ferroelectric orthorhombic HfO2, (Ti_Hf + Zr_Hf) complex, charge +1, spin 1/2, about C1 symmetry, nucleus: Hf with 7 O at 2.02 to 2.22 Å, 3.16 Å from the atom with the most spin | PBEsol on HSE06 geometries (remark: hardly checked against measurements for such a metal; a lower, rearranged state exists; the electron may be partly the host's own; the isotropic part lacks core polarization) | isotropic component of the ¹⁷⁷Hf hyperfine tensor: -3.92 MHz | dipolar ¹⁷⁷Hf hyperfine coupling constant T (A∥ = a_iso + 2T): 0.26 MHz